Calculated properties

a-InGaZnO4 at a low density of 5.53 g/cm³, O vacancy (charge +1; the missing O was bonded to 1 In, 1 Ga and 2 Zn; nearest metals Ga at 1.8 Å, Zn at 2.0 Å, In at 2.3 Å, Zn at 2.6 Å and Ga at 3.5 Å) / r2SCAN (remark: not checked against measurements; a learned potential made the glass; this form is never the stable one in HSE06) / standard deviation of the whole ESR pattern from In, Ga and H hyperfine splittings: 59.9 mT / standard deviation of the whole ESR pattern from In, Ga and H hyperfine splittings (without the nucleus that adds most): 36.8 mT / participation ratio of the spin (as a share of a cell of about 170 atoms): 0.081